PET-MAD-S 1.6 (machine-learned potential) run on Fr2Pd3Te4 (Fmmm) finished: average volume per atom = 36 Å³/atom